{"formula": "PdNi5", "sg": "C2/m", "xc": "MACE-MPA-0 (machine-learned potential)", "volume [Å³ per atom]": 11.8}
{"formula": "FLaTe", "sg": "No. 129", "xc": "LDA", "computed widest gap near the Fermi level [eV]": 0.502, "computed gap between filled and empty levels [eV]": 0.502}
{"formula": "CsK3O4Tl4", "sg": "No. 1", "xc": "r2SCAN", "static dielectric constant": 9.9}
{"formula": "Al2Ga3P5", "sg": "No. 160", "xc": "PBE", "volume [Å³ per atom]": 20.9}
{"formula": "Ge2O6Sn", "sg": "No. 5", "xc": "PBEsol", "volume [Å³ per atom]": 14.7}
{"formula": "CsLiCl2", "sg": "P4/nmm", "xc": "PBEsol", "formation energy [eV per atom]": -1.95}
{"formula": "BaSr2TiMoO8", "sg": "R3m", "xc": "PET-MAD-S 1.6 (machine-learned potential)", "highest zone-centre vibration of the computed cell [cm⁻¹]": 957.0}
{"formula": "Al3Na7O8", "sg": "No. 2", "xc": "r2SCAN+rVV10", "computed widest gap near the Fermi level [eV]": 3.505, "computed gap between filled and empty levels [eV]": 3.505}